Calculated properties

r²SCAN run on amorphous indium gallium oxide with an atomic In:Ga ratio of 1:1, In atom (with a share of the trapped electrons; neighbours O at 2.15, 2.17, 2.18 and 2.23 Å; nearest metal In at 2.96 Å; 3.28 Å from the defect) at interstitial H (charge -1; as a hydroxyl; nearest metals Ga at 2.4 Å, In at 2.5 Å, In at 2.6 Å, Ga at 3.1 Å and In at 3.2 Å) (remark: a learned potential made the glass; metals trap two of the electrons, and in HSE06 such forms are almost never as stable as charge +1; includes a lasting rearrangement of the glass) finished: gain of s electrons in the atom's sphere (relative to the same atom without the defect) = 0.09